DFT results

## tetragonal MoGeSi (space group I4mm, tetragonal)
DFT (r2SCAN) results
remark: doubtful: it includes the strain energy of another functional's geometry
formation energy: -0.3 eV/atom

## Li6Sb2SeS5 (space group P1)
PET-OMat-S (machine-learned potential) results
formation energy: -0.9 eV/atom

## HfZr2N3 (space group P-3m1)
rev-vdW-DF2 results
remark: doubtful: it includes the strain energy of another functional's geometry
formation energy: -2.1 eV/atom

## Cd2Hg3SeTe4 (space group Imm2)
DFT-PBEsol results
formation energy: -0.2 eV/atom

## monoclinic Zn$_3$Tl$_3$Al$_2$GaO$_{12}$ (space group Cm, monoclinic)
DFT-PBE results
formation energy: -1.5 eV/atom

## monoclinic ordered CdSe$_{0.4}$Te$_{0.6}$ (space group Cm, monoclinic)
PET-OMAD-S+D3(BJ) (machine-learned potential) results
formation energy: -0.3 eV/atom

## SnBiSbSe4 (space group R3m)
vdW-DF-cx results
remark: doubtful: it includes the strain energy of another functional's geometry
formation energy: -0.4 eV/atom

## orthorhombic Na$_2$Te (space group Pnma, orthorhombic)
DFT-PBE results
formation energy: -0.9 eV/atom
measured: Na2Te (II): formation enthalpy = -84 kcal/mol